Within r²SCAN, a complex of tellurium incorporated on the arsenic sublattice and the indium vacancy (Te<sub>As</sub>–V<sub>In</sub>) in CuAu-I ordered In<sub>0.5</sub>Ga<sub>0.5</sub>As (In and Ga in alternate (001) planes (the real alloy is mostly random), charge -2, atom: Te with 2 Ga at 2.68 Å and 1 In at 2.81 Å, part of the defect) is found to have a net Bader charge on Te in the ground state of -0.42 e.